Compound, Space group, System, Theory, Remark, Result
gas-phase dissociation WPhF5 → WPhF4 + F, -, -, r²SCAN-D4//ωB97X-D3(BJ), not checked against measurements, bond dissociation energy at 0 K 4.45 eV
Cl substituting for Si at the coincidence interface of tetragonal MoSi2(110) with Ti(0001), -, "one solute atom per 0.71 nm², matched at 4:9 surface cells, rotated by 0.1°, Ti strained by 2.8% and 2.5%", r²SCAN, "this method missed its lab check; an idealized interface, with no sites tried inside the Ti; a lower structure may exist; a lower, rearranged form isn't counted; the conductor would break within itself first", Rice-Wang change in the work of separation per solute atom (negative if embrittling) (solute on the Ti fracture surface) -4.29 eV; change in the work of separation per area (solute on the Ti fracture surface) -0.97 J/m²
Cu, Fm-3m, "free-standing 0.72 nm thick (100) film, 4 atomic layers, with 7.8 H atoms/nm² adsorbed in an ordered layer on the top face, 300 K, current along [011]", PBEsol on rescaled r²SCAN geometries, not checked against measurements, ballistic conductance per width 6.27 G₀/nm; ballistic conductance per cross-sectional area 0.681 ×10¹⁵ S/m²; ratio to the bulk's ballistic conductance per area 0.576; ratio to the bulk's conductivity (at the same constant relaxation time) 0.391; ratio to the clean film's ballistic conductance (along the same crystal direction) 0.552
Fe on Mo's site beside a vacancy of S in free-standing monolayer 2H-MoS2, -, -, dielectric-dependent range-separated hybrid r²SCAN, such values missed their lab check, transition level above valence band (+1/0) 0.66 eV; transition level below conduction band (+1/0) 2.09 eV; transition level relative to the vacuum level (+1/0) -6.00 eV; transition level above valence band (0/-1) 1.73 eV; transition level below conduction band (0/-1) 1.02 eV; transition level relative to the vacuum level (0/-1) -4.93 eV